Calculated properties

When LaCoGa6 (P4/mmm) is calculated with r2SCAN meta-GGA, the modulus of rigidity (G) is 43.4 GPa, the Young's modulus is 113 GPa, the Poisson's coefficient ν is 0.30, the calculated density is 7.15 g/cc, the inverse volume compressibility is 92.4 GPa and the Ranganathan–Ostoja-Starzewski anisotropy index is 0.07.

When TaNi12Ge3 (P4/mmm) is calculated with r2SCAN meta-GGA, the modulus of rigidity (G) is 101 GPa, the Young's modulus is 264 GPa, the Poisson's coefficient ν is 0.30, the calculated density is 10.2 g/cc, the inverse volume compressibility is 220 GPa and the Ranganathan–Ostoja-Starzewski anisotropy index is 0.27.

We ran r2SCAN meta-GGA on monoclinic O$_{11}$Rb$_{2}$Sb$_{4}$ (C2/m, No. 12) and found that its modulus of rigidity (G) is 42.7 GPa, its Young's modulus is 109 GPa, its Poisson's coefficient ν is 0.28, its calculated density is 5.15 g/cc, its inverse volume compressibility is 79.2 GPa and its Ranganathan–Ostoja-Starzewski anisotropy index is 0.82.

We ran r2SCAN meta-GGA on cubic Cu$_{3}$Ga$_{8}$V$_{2}$ (I$\bar{4}$3d, No. 220) and found that its modulus of rigidity (G) is 65.8 GPa, its Young's modulus is 165 GPa, its Poisson's coefficient ν is 0.25, its calculated density is 7.06 g/cc, its inverse volume compressibility is 110 GPa and its Ranganathan–Ostoja-Starzewski anisotropy index is 0.37.